ωB97X-D3(BJ) predicts that the exchange reaction ZrHF3(g) + SiH4(g) → ZrH2F2(g) + SiH3F(g) has a Zr–F bond distance (reacting bond, first reactant) of 1.90 Å, a BO_Mayer(Zr–F) of the reacting bond in reactant 1 of 0.94, a net charge on the Zr atom in reactant 1 by Hirshfeld partitioning of 0.95 e, a r(Si-H) for the reacting bond of reactant 2 of 1.48 Å, a second-reactant Mayer bond order for the Si–H bond that undergoes reaction of 0.96 and a Hirshfeld charge of the silicon atom in the second reactant of 0.29 e.
r2SCAN+rVV10 predicts that a single In adatom on bare CoSi2(111), ending in a Si-Co-Si trilayer (remark: this method missed its lab check on barriers) has a ΔE_hop, easy direction of 0.438 eV.
harmonic transition-state theory on RPBE//rev-vdW-DF2 predicts that the reaction SiH4* → SiH3* + H* on Rh(111) precovered with 11.9 F per nm² (1.01 nm² cell) has a log10(sr) at 300 °C, with sr the reactive sticking coefficient without blocking by the layer of -12.8.
DFT-HSE06 predicts that the nitrogen-antimony pair (N(O)–Sb(Sn)) in tetragonal rutile SnO2 (charge +1, spin 1/2, about Cs symmetry, nucleus: O with 3 Sn at 2.06 to 2.08 Å, 2.94 Å from the atom with the most spin, mean of 2 alike) has a principal component of A(¹⁷O) with the smallest absolute value of 0.49 MHz, a ¹⁷O A-tensor eigenvalue of intermediate magnitude of 0.78 MHz, a ¹⁷O A-tensor eigenvalue of largest magnitude of -6.61 MHz and an A_iso^core(¹⁷O) of 1.62 MHz.
PW6B95-D3(BJ)//ωB97X-D3(BJ) predicts that the formation of CpNiH and Si(CH2CHCH2)(CH3)3 from CpNi(allyl) and SiH(CH3)3 by gas-phase ligand exchange (remark: not checked against measurements) has an enthalpic barrier at 298 K from infinitely separated reactants along the triplet reaction path of 113.3 kJ mol⁻¹.
r2SCAN with a full core hole predicts that an O atom (of a hydroxyl; neighbours Ga at 1.88 Å (which has 4 O), Zn at 1.99 Å (4 O); H at 0.989 Å; 0.99 Å from the defect) at interstitial H (charge +1; as a hydroxyl; nearest metals Ga at 2.4 Å, Zn at 2.4 Å, Zn at 2.4 Å, Zn at 2.7 Å and Zn at 2.9 Å) in amorphous gallium zinc oxide with an atomic Ga:Zn ratio of 1:2 (remark: such values missed their lab check; a learned potential made the glass; includes a lasting rearrangement of the glass) has an O K-edge absorption onset shift relative to the same atom without the defect of 1.78 eV and an O K-edge XAS centroid shift vs. the same atom in the defect-free structure of 0.96 eV.
HSE06 on r2SCAN geometries predicts that an O atom (bonded to 2 In and 1 Ga at 1.91 to 2.05 Å) in amorphous indium gallium oxide with an atomic In:Ga ratio of 1:2 (quenched structure 3, no defects) (remark: such values missed their lab check; a learned potential made the glass) has an oxygen-17 quadrupolar coupling C_Q of 5.47 MHz.
RPBE predicts that a Ga dangling bond (backed by three N) near the interface of SiO2 on the polar faces of Al0.25Ga0.75N (0.6 Å into the Al0.25Ga0.75N from interface 1, the metal face, (0001), of Al0.25Ga0.75N against SiO2, total charge 0, reaction: among the atoms of Ga-H + HCl, a step that breaks Ga-O, Ga-H and Cl-H and forms Al-Cl and H-H) (remark: one path at one site in one model; an end point may not be fully relaxed; may include a change elsewhere in the stack; the path dips below its end; not checked against measurements) has an energy change of the reaction (products minus reactants) of -1.16 eV.
HSE06 ΔSCF on r2SCAN+rVV10 geometries predicts that an N atom (in C4H13N2OTi; bonded to 2 C and Ti; one of 2 alike) of the adsorbed product of the step O-Ti(NMe2)3* + OH → O-Ti(NMe2)2(OH)* + NMe2 (earlier: Ti(NMe2)4 binds at O-H and loses NMe2 as HNMe2) on TiO2(001) (anatase, hydroxylated, terminal OH at 4.7 nm⁻²) (at a coverage of 0.78/nm²) (remark: not checked against measurements; the real surface's full reconstruction is left out; the product may have lower forms) has a N 1s photoemission binding-energy shift ΔEb from the N site bonded to 2 C and Ti in an isolated TDMAT molecule of 0.00 eV.
RPBE gives a single Ti adatom on W(110) with both in-plane lattice constants reduced by 1.5% (remark: the same calculation in r2SCAN+rVV10 missed its lab check on metal adatoms) an adatom adsorption energy E_ads (gas-phase atom as zero, negative if bound) of -4.950 eV.
r2SCAN+rVV10 gives a slab model of the orthorhombic Pca21 Hf0.5Zr0.5O2 (001) surface (free-standing, 6 cation layers) (polar c axis, alternating Hf and Zr planes, 1 O per 26 Å² cell on each surface replaced by 2 Cl apiece, surfaces labeled by the as-cut polarization) (remark: not checked against measurements; the film left that phase as it relaxed, and what it became depends on the search) a cation layer 6 effective coordination number (layers numbered from the +P face) of 5.4.
B3LYP-D4/C-PCM predicts that the third transition state (TS3) in the aqueous cleavage of the Si-Ge bond of Si(OH)3-Ge(SiH3)3, a cluster model of SiGe, by F⁻ (3 further explicit waters, etchant at 1 mol/L, associative path; at this point: H transfer) has a distance between the central Si and the leaving Ge of 4.046 Å and a magnitude of the unstable-mode frequency of 1275 cm-1.
HSE06 on r2SCAN geometries predicts that an H atom (neighbours Ga at 1.58 Å (which has 3 O), Ga at 1.99 Å (3 O); nearest O at 2.66 and 2.67 Å) at an O vacancy holding one H (charge 0; as H on metal; the missing O was bonded to 2 Ga and 1 Zn; nearest metals Ga at 1.7 Å, Ga at 1.9 Å, Zn at 2.6 Å, Ga at 3.0 Å and Ga at 3.2 Å) in amorphous multicomponent oxide with In, Ga and Zn cations in a mole ratio of 1:2:1 (remark: a learned potential made the glass; it may ionize in a larger cell; this form is never the stable one in HSE06) has a s-orbital spin population in the atom's PAW sphere of 0.006 electrons.
DFT-HSE06 predicts that interstitial Pt in wurtzite GaN (space group P63mc) (charge +3, spin 1/2, about C1 symmetry, nucleus: Pt with 6 N at 2.05 to 2.40 Å and 4 Ga at 2.40 to 2.71 Å, part of the defect and with the most spin) (remark: transition-metal guests' couplings missed their lab check; this charge is never the stable one; much of the isotropic part may be the PAW potential's error; the orbital term is left out, and may be large) has an A_iso(¹⁹⁵Pt) of 135 MHz.
DFT-PBEsol gives Al3Sc (space group Pm-3m) (L12 structure, in tension along [211], other stresses relaxed) a σ_true (tension, ε = 15%) of 12.9 GPa.
r2SCAN+rVV10 predicts that initially bare Cu2O(111), after adsorbing 7.3 HCl per nm² (1.24 nm² cell) (remark: a rebuilt layer, which a real surface needn't reach; from a provisional projection) has a mean ICOHP of the intact back bonds to Cu, O before the modification (surface Cu bonded to 1 Cl of the added atoms) of -1.30 eV and a mean ICOHP of the intact back bonds to Cu, O after the modification (surface Cu bonded to 1 Cl of the added atoms) of -1.21 eV.